compound  space group  system  experiment  functional  remark  result
Pd$_{7}$Ge  Fm$\bar{3}$m, no. 225  +2.4% equibiaxial strain in (001), other strain components zero  -  PBEsol  -  calculated band gap 0.00 eV
Hg$_{4}$Mg$_{2}$SSe$_{5}$  P3m1, no. 156  under biaxial strain of -3% in the (0001) plane  -  r²SCAN  -  strain component in the direction normal to (0001) 2.734 %
LiSb$_{3}$O$_{8}$  P2$_{1}$/c, no. 14  -  -  MACE-MPA-0 (machine-learned potential)  -  cell volume per atom 11.5 A^3/atom
NiPd3InBi  P3m1  -  -  PET-OMat-S (machine-learned potential)  -  cell volume per atom 17.4 A^3/atom
Sn$_{7}$Ir$_{3}$  Im$\bar{3}$m, no. 229  -  -  TM  -  N(E) within ~0.4 eV of E$_{F}$ 0.275 states/eV per atom
Al$_{3}$Cr$_{4}$Hf  P4/mmm, no. 123  -  -  HSE06  doubtful: it relaxed to a cell whose proportions differ from the given one's by over 8%  total magnetic moment per atom 1.57 Bohr magnetons per atom
In3Al2PSb4  C2  +1.5% biaxial strain in the (001) plane  -  PBEsol  -  average electron effective mass 0.03 m0
Ti$_{3}$HfN$_{2}$  Imma, no. 74  -  -  PBEsol  -  N(E) within ~0.4 eV of E$_{F}$ 0.495 states/eV per atom
Zn$_{4}$NbMn  F$\bar{4}$3m, no. 216  -  -  PBEsol+DMFT  -  largest screened d-shell local moment in the paramagnetic phase 1.996 μB; largest instantaneous d-shell moment m$_{inst}$ 2.821 μB; quasiparticle mass enhancement 2.890
NbTaSe  P4mm, no. 99  lattice fixed to that of TaNbS  -  MS2  -  calculated band gap 0.00 eV
Zr2AlB  R-3m  -  -  PBEsol  -  enthalpy of formation -0.38 eV atom⁻¹
ZnPb$_{3}$Se$_{2}$Te$_{2}$  R$\bar{3}$m, no. 166  -  -  SevenNet-0 (machine-learned potential)  without LO-TO splitting  ω$_{max}$(Γ) 146 1/cm
ZnSnS$_{2}$  P3m1, no. 156  -  -  B1WC  doubtful  calculated lowest direct band-gap energy E$_{dir}$ 0.935 eV
MnO  P6$_{3}$mc, no. 186  lattice fixed to that of CdO  unstrained MnO (Fm-3m): band gap = 3.6 eV (298 K)  HSE06  -  calculated band gap 0.69 eV
Mn3Pt2Fe3  R-3m  -  -  MACE-MPA-0 (machine-learned potential)  not the ground state  elastic tensor component C$_{44}$ 34.62 GPa; Voigt-Reuss-Hill Poisson ratio ν$_{VRH}$ 0.405; longitudinal sound velocity v$_{l}$ (polycrystalline) 4.370 km/s; polycrystalline transverse sound velocity 1.747 km/s; θ$_{D}$ from the mean sound velocity 247.5 K
ZnTi$_{2}$N  R$\bar{3}$m, no. 166  ε_[1$\bar{1}$00] = +1.6%, uniaxial  -  PET-MAD-S 1.6 (machine-learned potential)  -  cell volume per atom 13.0 A^3/atom